Q: What does DFT (r2SCAN) give for metanatrolite (Na$_{2}$Al$_{2}$Si$_{3}$O$_{10}$) (C2)?
A: The C$_{11}$ is 65.1 GPa, the C$_{12}$ is 23.1 GPa, the C$_{13}$ is 31.4 GPa, the C$_{22}$ is 117 GPa, the C$_{23}$ is 19.3 GPa and the C$_{33}$ is 72.5 GPa.